- Au [Im-3m], (111) surface, 4.8 Å film: PBE+D3(BJ) (remark: doubtful: it includes the strain energy of another functional's geometry) E_surf 1.47 J m-2 [expt.: Au (Fm-3m): mean surface energy = 1.41 J/m² (at melting point, in vacuum, zero creep)]
- (11-20)-oriented CuAgBr2 surface [#160], 8.1 Å thin film: DFT-PBEsol E_surf 0.04 J m-2